Computed values

RPBE run on Σ9 (221)[1-10] symmetric tilt grain boundary in fluorite CoSi2 with Ru at the Co site, GB solute coverage = 0.79 atoms nm⁻² (remark: not checked against measurements) finished: segregation energy from the same sort of site in bulk CoSi2 (negative if bound) (most stable site) = -0.66 eV